DFT results

When rhombohedral FeGa3O6 [R3m] is calculated with r2SCAN+rVV10, the volume is 10.7 Å^3/atom.

We ran rev-vdW-DF2 on trigonal La12Cu5AlSi3S28 [P3] and found that its volume is 21.9 Å^3/atom.